The (0001) surface of Si<sub>3</sub>As<sub>3</sub>N in P6<sub>3</sub>/m (7.7 Å thick) was studied in PBEsol+D3(BJ), where its electron affinity equals 4.11 eV.
Within SCAN, N substituting for C (next to 6 Nb) in TiNbAlC in P-3m1 (25% N) is found to have a density of states within about 0.4 eV of the Fermi level of 0.342 states/eV per atom.
Within PBEsol, the (110) surface of ordered Ge<sub>0.75</sub>Sn<sub>0.25</sub> in C2/m (11.9-Å-thick slab passivated with hydrogen) is found to have a surface energy relative to the bulk and H2 molecules of 0.395 J/m².
Within PBEsol, the (010) surface of TiTaSi<sub>2</sub> in Pmc2<sub>1</sub> (10.0 Å thick) is found to have a work function of 4.24 eV.
Within PBE, CuAg<sub>2</sub>Ir<sub>6</sub>Co<sub>3</sub> in Pm (remark: doubtful: it includes the strain energy of another functional's geometry) is found to have an energy of formation of 0.21 eV per atom.
LaSiGeNbO<sub>8</sub> in I-4m2 was studied in PBEsol, where its static permittivity equals 19.6.
Within SevenNet-0 (machine-learned potential), the S<sub>i</sub><sup>0</sup> defect in MnS in R-3m (S-rich environment, 28 atoms per supercell) (remark: doubtful) is found to have a defect formation energy of 1.79 eV.
Within PBEsol, the (10-10) surface of 4H-Ge in P6<sub>3</sub>/mmc (13.9-Å-thick slab passivated with hydrogen) is found to have an ionization potential of 4.25 eV.